Computed values

1L titanium trisulfide/iron (110)
functional: r2SCAN+rVV10 with HSE06 band edges
remark: the sheet didn't stay whole; this method failed a lab check: a barrier's change between two contacts, against spectra
electron barrier: 0.074 eV
hole barrier: 1.041 eV

ZrCoBi (100) covered by erbium arsenide (100)
functional: r2SCAN+rVV10 with HSE06 band edges
remark: this method failed a lab check: a barrier's change between two metals on one substrate; 4f levels left out
electron barrier: 0.64 eV
hole barrier: 0.65 eV

cubic cadmium selenide (100) covered by tungsten carbide (10-10)
functional: r2SCAN+rVV10 with HSE06 band edges
remark: this method failed a lab check: a barrier's change between two metals on one substrate
electron barrier: 0.19 eV
hole barrier: 1.20 eV

germanium (111)/tungsten diboride interface
functional: r2SCAN with HSE06 band edges
remark: this method failed its lab check
electron barrier: 0.65 eV
hole barrier: 0.01 eV